{"formula": "TaNi₂Al₅", "sg": "I4/mmm", "case": "Ta-site Zr, on 1 of 5 sublattice sites", "xc": "r2SCAN+rVV10+SOC", "N(E) within ~0.4 eV of E_F [states/eV per atom]": 0.276}